DFT results

formula & symmetry & functional & mean atomic volume [A^3/atom] \\
\hline
BaLaZn10 & Pmmm & r2SCAN & 18.7 \\
EuPt2InSi & P4/nmm & r2SCAN & 19.9 \\
CaLaPd4Si4 & P4/mmm & r2SCAN & 17.9 \\
CaCo2Si2N & #139 & r2SCAN & 13.5 \\